Calculated properties

α-aluminum(III) oxide (space group R-3c, No. 167), Ga_Al-V_O pair, net spin 0 μB at charge +2 and 1 μB at charge +1, in a metastable form at charge +1
functional: HISS
remark: one charge is never the lowest (negative U); such values missed their lab check
emission width at 0 K (electron capture at charge +2): 0.75 eV
emission width at 0 K (hole capture at charge +1): 0.76 eV

β-Si3N4 (space group P63/m), vacancy of N next to interstitial H, on the N site with 3 Si neighbours at a mean 1.74 Å, net spin 0 μB at charge -2 and 1 μB at charge -3
functional: DD-r²SCAN
remark: such values missed their lab check
emission width at 0 K (hole capture at charge -3): 0.65 eV

zircon-type ZrSiO4, point defect V_O, net spin 0 μB at charge 0 and 1 μB at charge -1
functional: DD-r²SCAN
remark: such values missed their lab check
emission width at 0 K (hole capture at charge -1): 0.54 eV

gallium monoarsenide (GaAs), Ga_As-H_i pair, net spin 0 μB at charge +1 and 1 μB at charge 0
functional: r²SCAN
remark: the spin is unsure; such values missed their lab check
emission width at 0 K (electron capture at charge +1): 0.12 eV

hafnium zirconate (HfZrO4) (space group Pc, No. 7), point defect Ta_Hf, net spin 2 μB at charge -1 and 1 μB at charge -2
functional: r²SCAN
remark: one charge is never the lowest (negative U); the host also self-traps holes; such values missed their lab check
emission width at 0 K (hole capture at charge -2): 0.44 eV

magnesium monoxide (MgO), point defect C_O, net spin 0 μB at charge +6 and 1 μB at charge +5
functional: HISS
remark: it has rearranged away from the named sites; one charge is never the lowest (negative U); an unsure charge correction; such values missed their lab check
emission width at 0 K (electron capture at charge +6): 0.74 eV

4H-SiC (space group P63mc), B on C's site next to a vacancy of Si, on the hexagonal site of C and the hexagonal site of Si, net spin 0 μB at charge +1 and 1 μB at charge 0
functional: HSE06
remark: one charge is never the lowest (negative U); the same atoms are lower as another defect; the spin is unsure; it has rearranged away from the named sites; such values missed their lab check
emission width at 0 K (hole capture at charge 0): 0.39 eV

gallium monophosphide (GaP), point defect Ga_P, net spin 3 μB at charge +1 and 2 μB at charge 0
functional: HSE06
remark: the spin is unsure; such values missed their lab check
emission width at 0 K (electron capture at charge +1): 0.20 eV

zinc monoxide (ZnO), Cu_Zn-H_i pair, net spin 1 μB at charge +1 and 0 μB at charge 0
functional: DD-r²SCAN
remark: such values missed their lab check
emission width at 0 K (hole capture at charge 0): 0.45 eV

diamond cubic Si (space group Fd-3m), Pt on Si's site next to interstitial Li, net spin 1 μB at charge 0 and 2 μB at charge -1
functional: HSE06
remark: the spin is unsure; such values missed their lab check
emission width at 0 K (hole capture at charge -1): 0.11 eV

monoclinic zirconium(IV) oxide, point defect C_O, on the O site with 3 Zr neighbours at a mean 2.09 Å, net spin 1 μB at charge +5 and 0 μB at charge +4, in a metastable form at charge +4
functional: DD-r²SCAN
remark: it has rearranged away from the named sites; one charge is never the lowest (negative U); the host also self-traps holes; such values missed their lab check
emission width at 0 K (hole capture at charge +4): 0.66 eV

monoclinic HfO2 (space group P21/c), C on O's site next to La on Hf's site, on the O site with 4 Hf neighbours at a mean 2.20 Å, net spin 0 μB at charge -1 and 1 μB at charge -2, in a metastable form at charge -1
functional: HISS
remark: a lower electronic state was found; the host also self-traps holes; such values missed their lab check
emission width at 0 K (hole capture at charge -2): 0.48 eV

aluminium nitride (AlN), point defect Au_Al, net spin 2 μB at charge 0 and 1 μB at charge -1
functional: r²SCAN
remark: such values missed their lab check
emission width at 0 K (electron capture at charge 0): 0.42 eV
emission width at 0 K (hole capture at charge -1): 0.41 eV

hafnium(IV) silicate (HfSiO4) (space group I41/amd, No. 141), point defect Si_Hf, net spin 1 μB at charge +1 and 0 μB at charge 0
functional: HISS
remark: the same atoms are lower as another defect; such values missed their lab check
emission width at 0 K (electron capture at charge +1): 0.64 eV

bixbyite diindium trioxide, point defect Ag_In, on the In site with 6 O neighbours at a mean 2.18 Å, net spin 1 μB at charge +1 and 0 μB at charge 0, in a metastable form at charge 0
functional: HISS
remark: such values missed their lab check
emission width at 0 K (electron capture at charge +1): 0.51 eV

cubic diamond (carbon), O_C-V_C pair, net spin 0 μB at charge +2 and 1 μB at charge +1
functional: r²SCAN
remark: may be a broken-symmetry spin state; one charge would lose its carrier to a band; such values missed their lab check
emission width at 0 K (electron capture at charge +2): 0.24 eV

monoclinic gallium sesquioxide, point defect Au_Ga, on the Ga site with 6 O neighbours at a mean 2.00 Å, net spin 0 μB at charge +2 and 1 μB at charge +1
functional: HSE06
remark: such values missed their lab check
emission width at 0 K (electron capture at charge +2): 0.55 eV

alpha-quartz silicon(IV) oxide (space group P3221, No. 154), F_O-Sn_Si pair, net spin 0 μB at charge +1 and 1 μB at charge 0, in a metastable form at charge +1
functional: HSE06
remark: it has rearranged away from the named sites; such values missed their lab check
emission width at 0 K (electron capture at charge +1): 0.56 eV
emission width at 0 K (hole capture at charge 0): 0.55 eV

cadmium(II) telluride (CdTe), point defect Ta_Cd, net spin 1 μB at charge +2 and 2 μB at charge +1
functional: HSE06
remark: such values missed their lab check
emission width at 0 K (electron capture at charge +2): 0.15 eV
emission width at 0 K (hole capture at charge +1): 0.14 eV

cubic Y2O3 (space group Ia-3), Hf on Y's site, on the Y site with 6 O neighbours at a mean 2.28 Å, net spin 1 μB at charge 0 and 0 μB at charge -1, in a metastable form at charge 0
functional: DD-r²SCAN
remark: a lower electronic state was found; the host also self-traps holes; such values missed their lab check
emission width at 0 K (hole capture at charge -1): 0.46 eV

rutile SnO2 (space group P42/mnm), Au on Sn's site, net spin 0 μB at charge +1 and 1 μB at charge 0
functional: HSE06
remark: such values missed their lab check
emission width at 0 K (hole capture at charge 0): 0.56 eV

gallium mononitride (GaN), S_N-V_Ga pair, net spin 2 μB at charge 0 and 1 μB at charge -1
functional: HISS
remark: such values missed their lab check
emission width at 0 K (electron capture at charge 0): 0.45 eV
emission width at 0 K (hole capture at charge -1): 0.44 eV

wurtzite beryllium monoxide, point defect V_O, net spin 0 μB at charge +2 and 1 μB at charge +1
functional: r²SCAN
remark: such values missed their lab check
emission width at 0 K (electron capture at charge +2): 0.89 eV

aluminium arsenide (AlAs), point defect Ge_Al, net spin 0 μB at charge +1 and 1 μB at charge 0
functional: r²SCAN
remark: such values missed their lab check
emission width at 0 K (hole capture at charge 0): 0.18 eV